crystal & symmetry & case & functional & remark & result \\
\hline
NiS$_{6}$Ti$_{3}$ & #148 & -1.5% uniaxial strain along [1-100] & PBEsol & - & average DOS within approximately ±0.2 eV of the Fermi level 0.360 states/eV per atom; strain energy 2.000 meV/atom; applied uniaxial stress (σ > 0 for tension) -2.479 GPa \\
AlAuO$_{6}$Ti$_{2}$ & #123 & at 12 GPa & OFR2 & doubtful: the average over energy may be far from the value at the Fermi level itself, and can even change the other way & average DOS within approximately ±0.2 eV of the Fermi level 0.202 states/eV per atom \\
MoPd2Cu & I4/mmm & - & PBEsol & - & E$_{f}$ 0.02 eV atom⁻¹ \\
Ca$_{2}$Rh & #139 & - & optB88-vdW & doubtful & average Fermi velocity 5.477 10⁵ m/s \\